Compound	Symmetry	System	Theory	Remark	Result	expt.
MgHg₂Zn₃Te₆	P3m1	Cd substitutional on Hg (Cd_Hg) (site 2 of 2), substituted fraction x = 1/8	HSE	doubtful: it includes the strain energy of another functional's geometry	ΔE_sub -0.62 eV	-
In₄AlP₂Sb₃	C2	-	GGA-PBEsol	-	lowest zone-center optical phonon frequency (negative if imaginary) 51.70 cm-1	-
IrRhP₄	Pc	-	DFT-LDA	-	atomic volume 14.8 Å³/atom	-
RuCoNi₂	R-3m	-	HSE	doubtful: it includes the strain energy of another functional's geometry	enthalpy of formation 0.16 eV atom⁻¹	-
Hf₂CrIr	P4/mmm	-	GGA-PBEsol	-	D(E) averaged from about 0.4 eV below to about 0.4 eV above E_F 0.815 states/eV per atom; near-E_F spin polarization -31.39 %; Hill-averaged shear modulus G_H 67.95 GPa; Young's modulus (Voigt–Reuss–Hill average) 181.5 GPa; elastic constant C11 231.4 GPa; elastic constant C12 170.3 GPa	-
Au₁₂InSi	R-3	-	GGA-PBEsol	-	enthalpy of formation 0.00 eV atom⁻¹	-
Hf₅TiN₆	P2/m	C substitutional on N (C_N) (site 4 of 4), substituted fraction x = 1/12	PBEsol+DMFT	-	highest long-lived on-site d-electron moment in the paramagnetic (PM) phase 0.161 μ_B; largest instantaneous d-shell magnetic moment 1.448 μ_B	-
Na₄MgGe₂Se₆	C2	-	HSE	-	enthalpy of formation -1.00 eV atom⁻¹	-
Co₂Al	Cmmm	-	MEAM (force field)	doubtful: it relaxed to a cell whose proportions differ from the given one's by over 8%	Hill-averaged shear modulus G_H 74.26 GPa; Young's modulus (Voigt–Reuss–Hill average) 196.3 GPa; polycrystalline Poisson's ratio ν (Hill average) 0.322; aggregate compressional wave velocity V_P 6.467 km/s; polycrystalline transverse sound velocity 3.317 km/s; θ_D^el 484.8 K	-
PtAu3	R-3m	(11-20) surface, 8.5 Å film	v2-sregTM	doubtful	D(E) averaged from about 0.2 eV below to about 0.2 eV above E_F 0.480 states/eV per atom	-
D03 Fe₃Ge	-	Au substitutional on Fe (Au_Fe) (next to 8 Fe), substituted fraction x = 1/24	N12	-	D(E) averaged from about 0.4 eV below to about 0.4 eV above E_F 0.914 states/eV per atom; near-E_F spin polarization -7.43 %; total spin magnetic moment of the cell 38 μ_B; maximum spin magnetic moment on a single atom 2.458 μ_B	-
Ti₁₀Ga₆N	P-31m	Nb substitutional on Ti (Nb_Ti) (site 1 of 3), substituted fraction x = 1/20	r²SCAN	-	lattice parameter a 7.575 Å; lattice constant c 5.257 Å; ⟨d_NN⟩ (dopant site, 8-fold coordination) 2.682 Å; volume change per atom 0.279 %	-
ZrS₂Br₂	C2/m	-	r2SCAN+D3(BJ)	doubtful	conduction-band effective mass 1.82 mₑ	-
Ta₂NbMoC₃	R3m	-	DFT-LDA	-	D(E) averaged from about 0.4 eV below to about 0.4 eV above E_F 0.439 states/eV per atom	-
Pt₇Pd₂ (0001)	P-31m	13.5 Å thick	r²SCAN	-	work function 5.77 eV	-
CaMg₅Al₂	C2/m	-	HSE	-	atomic volume 23.4 Å³/atom	-
Nb₂MoSe₂Te₄	P3m1	Cl substitutional on Se (Cl_Se) (site 1 of 2), substituted fraction x = 1/8	MS-B86bl	doubtful: it includes the strain energy of another functional's geometry	ΔE_sub 0.81 eV	-
LaY₄As₅	C2/m	-	r²SCAN	-	lattice parameter a 13.84 Å; lattice parameter b 4.173 Å; lattice constant c 10.23 Å; ρ 5.616 g/cc; mean distance to the closest neighbouring atom 2.918 Å; ∠(a, c) of the conventional cell 119.5 °	-
TiAgZn₂	P4/mmm	-	GGA-PBEsol	-	atomic volume 15.3 Å³/atom	-
Ca₂RhAl₃	P6₃/mmc	-	r²SCAN	-	atomic volume 19.7 Å³/atom	-
Ti₂Ni	Fd-3m	-	SevenNet-l3i5 (machine-learned potential)	-	enthalpy of formation -0.32 eV atom⁻¹	formation enthalpy -20 kcal/mol (298 K)
Zn3Se2Te	P63mc	(10-10) surface, 7.1 Å film	HSE	-	electron affinity χ 3.36 eV	-
Pd₄Cu₃As	I4/mmm	neutral antisite Pd on the Cu sublattice (Pd_Cu) (next to 1 As, 5 Cu and 8 Pd), calculated in a cell of 32 atoms	r²SCAN	-	D(E) averaged from about 0.4 eV below to about 0.4 eV above E_F 0.398 states/eV per atom	-
Cd₂HgSSe₂ (11-20)	P3m1	10.6 Å thick	GGA-PBEsol	-	E_surf 0.30 J/m²	-